Simulation summary

gallium antimonate in P-421m (wavelength: 1064) was studied in crystal optics for second-harmonic generation (r2SCAN's bands, shifted to HSE06's gap), where its birefringence Δn at 1064 nm equals 0.076 and its shortest phase-matching SHG output wavelength equals 425 nm. RbK2(TeO3)F in Cm (wavelength: 1064) was studied in crystal optics for second-harmonic generation (r2SCAN's bands, shifted to HSE06's gap), where its birefringence Δn at 1064 nm equals 0.042 and its shortest phase-matching SHG output wavelength equals 370 nm. Within crystal optics for second-harmonic generation (r2SCAN's bands, shifted to HSE06's gap), Rb2ZnTiO4 in P21 is found to have a birefringence Δn at 1064 nm of 0.003. KNaTeO3 in R3c (wavelength: 1064) was studied in crystal optics for second-harmonic generation (r2SCAN+rVV10's bands, shifted to HSE06's gap), where its birefringence Δn at 1064 nm equals 0.039 and its shortest phase-matching SHG output wavelength equals 441 nm. Within crystal optics for second-harmonic generation (r2SCAN's bands, shifted to HSE06's gap), Rb2K(TeO3)F in Cm (wavelength: 1064) is found to have a birefringence Δn at 1064 nm of 0.044 and a shortest phase-matching SHG output wavelength of 363 nm. LaBiNb2O8 in C2 (wavelength: 1064) was studied in crystal optics for second-harmonic generation (r2SCAN+rVV10's bands, shifted to HSE06's gap), where its birefringence Δn at 1064 nm equals 0.216 and its shortest phase-matching SHG output wavelength equals 304 nm. Within crystal optics for second-harmonic generation (r2SCAN's bands, shifted to HSE06's gap), cubic lanthanum oxyfluoride in F-43m (wavelength: 1064) is found to have a birefringence Δn at 1064 nm of 0.000.